Compound  Space group  System  Theory  Result
TaZn2  P63/mmc  (10-11) surface  r2SCAN meta-GGA  surface energy σ 2.28 J/m^2
Cr₂TiSe₄  #12  -  r2SCAN meta-GGA  elastic shear modulus 44 GPa; tensile modulus 110 GPa